Computed values

tetragonal Ca2Rh (space group I4/mmm, #139) by r²SCAN → ΔHf -0.31 eV atom⁻¹
1T-niobium diselenide by RPA@r²SCAN → ΔHf -0.90 eV atom⁻¹